amorphous indium gallium zinc oxide with an atomic ratio of In:Ga:Zn = 1:1:2, Zn atom (bonded to 4 O at 1.90 to 2.26 Å), defect-free, melt-quenched sample 4 by LAK on r2SCAN geometries (remark: such values missed their lab check; a learned potential made the glass) => C_Q(⁶⁷Zn) 38.2 MHz